At the PBEsol (partly with r2SCAN force constants) + T-matrix and Boltzmann transport level, F incorporated on the C sublattice in 4H-SiC (polytype 4H, h site of the C sublattice, charge q = -1, relaxed geometry with off-site F, free-carrier scattering omitted, defect density 1e20/cm³) (remark: the same calculation in r2SCAN missed its lab check on dopants that give free carriers; the defect's scattering is probably a little low; from a small supercell, whose images affect the defect strongly) shows a phonon thermal conductivity normal to the c-axis at room temperature of 153 W/m·K and a lattice contribution to the thermal conductivity in the c direction at room temperature of 134 W/m·K. At the r2SCAN+rVV10 level, the reaction HfCp2Cl2 → Hf(C5H5)2Cl* + Cl* (HfCp2Cl2 = dichlorobis(cyclopentadienyl)hafnium) at a full inhibitor layer of butanethiol (bound by BuSH → C4H9S* + ½ H2; 6.1 per nm²), less one molecule per cell, on Cu(111) (clean surface) (1.48 nm² periodic slab model) (remark: a surface atom is drawn up, over an unknown barrier; an unconfirmed saddle; its electronic state is in doubt; the inhibitors move aside, over an unknown barrier) shows a reacting Hf-Cl distance at the transition state of 3.67 Å and a reacting Cl-Cu distance at the transition state of 2.29 Å.